Computed values

HSE06 gives Sn_P (next to 4 Al) in monoclinic In2Al3P3As2 in Cm, #8 (11.1% Sn doping) a calculated widest gap near the Fermi level of 1.356 eV and a calculated gap between filled and empty levels of 0.000 eV.
HSEsol gives a nanosheet of monoclinic C3N2H4I in C2/m, #12 (1 monolayer) an electron affinity of 2.52 eV.